Computed values

Within optB88-vdW, the (010) facet of orthorhombic Cd₂ZnTe₃ (Imm2, no. 44) (6.7 Å thick film) (remark: doubtful: it includes the strain energy of another functional's geometry) is found to have an E_surf of 0.4 J/m^2.
Within rigid-ion Morse (force field), the (100) facet of monoclinic MgZn₅O₆ (C2, no. 5) (4.8 Å thick film) is found to have an E_surf of 1.3 J/m^2.
Within r2SCAN+D4, the (11-20) facet of trigonal Al₂NP (P3m1, no. 156) (8.7 Å thick film) (remark: doubtful: it includes the strain energy of another functional's geometry) is found to have an E_surf of 0.5 J/m^2.
The (100) facet of tetragonal Ca₂CuO₂Cl₂ (I4/mmm, no. 139) (3.8 Å thick film) was studied in PBEsol, where its E_surf equals 0.7 J/m^2.
The (10-10) facet of ZnO (5.6 Å thick film) was studied in PET-OMAD-S (machine-learned potential), where its E_surf equals 0.9 J/m^2.
The (0001) surface of hexagonal WSi2 (P6422) (8.9 Å film) was studied in PET-OMat-S (machine-learned potential), where its E_surf equals 1.7 J/m^2.
The (100) facet of beta-GaAlO₃ (11.7 Å thick film) was studied in PBEsol, where its E_surf equals 0.8 J/m^2.
The (010) surface of SnGeO4 (Cmmm) (10.0 Å film) was studied in r2SCAN (remark: doubtful: it includes the strain energy of another functional's geometry), where its E_surf equals 1.3 J/m^2.
Within r2SCAN, the (10-10) surface of InGaN2 (R-3m) (5.5 Å film) (remark: doubtful: it includes the strain energy of another functional's geometry) is found to have an E_surf of 1.3 J/m^2.
Within rVV10, the (10-10) facet of AlN (8.1 Å thick film) (remark: doubtful: it includes the strain energy of another functional's geometry) is found to have an E_surf of 2.4 J/m^2.
Within PBEsol, the (110) surface of MnFe2Si (Fm-3m) (7.7 Å film) (remark: doubtful: it includes the strain energy of another functional's geometry) is found to have an E_surf of 2.7 J/m^2.
The (110) facet of tetragonal CoNi₄Al₅ (P4/mmm, no. 123) (6.0 Å thick film) was studied in SevenNet-0 (machine-learned potential), where its E_surf equals 1.3 J/m^2.
Within PBE, the (11-20) surface of TaCu (R-3m) (9.7 Å film) (remark: doubtful: it includes the strain energy of another functional's geometry) is found to have an E_surf of 1.9 J/m^2.
Within PBEsol, the (100) facet of tetragonal YCo₂Ge₂ (I4/mmm, no. 139) (3.9 Å thick film) is found to have an E_surf of 1.8 J/m^2.
Within PBE, the (110) facet of orthorhombic LiSi₂N₃ (Cmc2₁, no. 36) (9.2 Å thick film) is found to have an E_surf of 1.6 J/m^2.
The (101) facet of tetragonal NiIn₂ (I4/mcm, no. 140) (4.2 Å thick film) was studied in PBE, where its E_surf equals 0.7 J/m^2.
The (010) facet of monoclinic In₃PAsSb (Cm, no. 8) (6.5 Å thick film) was studied in SCAN (remark: doubtful: it includes the strain energy of another functional's geometry), where its E_surf equals 0.6 J/m^2.
Within EAM (force field), the (100) surface of TaWMo (Fmm2) (4.7 Å film) is found to have an E_surf of 2.6 J/m^2.
Within r2SCAN, the (10-10) facet of NiAs-type SnCu (14.3 Å thick film) is found to have an E_surf of 0.9 J/m^2.
Within PBE, the (11-20) facet of trigonal HfWVC₃ (P3m1, no. 156) (9.4 Å thick film) is found to have an E_surf of 2.7 J/m^2.
Within PBE, the (11-20) surface of Al2PSb (R3m) (14.4 Å film) (remark: doubtful: it includes the strain energy of another functional's geometry) is found to have an E_surf of 0.6 J/m^2.
Within rev-vdW-DF2, the (100) surface of Hf2CSi (Imm2) (9.3 Å film) (remark: doubtful: it includes the strain energy of another functional's geometry) is found to have an E_surf of 2.0 J/m^2.
Within PBE, the (110) surface of FeCo2Zn (P4/mmm) (8.1 Å film) is found to have an E_surf of 2.0 J/m^2.
Within PBEsol, the (001) surface of galena (PbS) (Fm-3m) (11.8 Å film) is found to have an E_surf of 0.2 J/m^2.
The (11-20) facet of rhombohedral Hf₂CN (R-3m, no. 166) (6.4 Å thick film) was studied in PBEsol, where its E_surf equals 3.5 J/m^2.
The (010) facet of orthorhombic WMo (Cmmm, no. 65) (4.4 Å thick film) was studied in PBE (remark: doubtful: it includes the strain energy of another functional's geometry), where its E_surf equals 3.0 J/m^2.
Within PBEsol, the (110) facet of cubic CaSO₄ (F-43m, no. 216) (6.0 Å thick film) is found to have an E_surf of 0.2 J/m^2.
Within r2SCAN, the (010) facet of orthorhombic VCoSi (Pnma, no. 62) (7.0 Å thick film) is found to have an E_surf of 3.2 J/m^2.
Within PET-MAD-S 1.6+D3(BJ) (machine-learned potential), the (100) surface of In2GaAs3 (Imm2) (4.2 Å film) is found to have an E_surf of 0.6 J/m^2.
As measured, Cd (phase not stated) has a mean surface energy of 0.67 J/m² (573 K). The (100) facet of tetragonal Cd (I4/mmm, no. 139) (13.4 Å thick film) was studied in PBEsol, where its E_surf equals 0.6 J/m^2.
The (11-20) surface of LaAgO2 (R-3m) (7.7 Å film) was studied in PBE+D3 (remark: doubtful: it includes the strain energy of another functional's geometry), where its E_surf equals 0.9 J/m^2.
Within PBE+D3(BJ), the (010) facet of monoclinic In₃Ga₂As₅ (Cm, no. 8) (8.5 Å thick film) (remark: doubtful: it includes the strain energy of another functional's geometry) is found to have an E_surf of 0.7 J/m^2.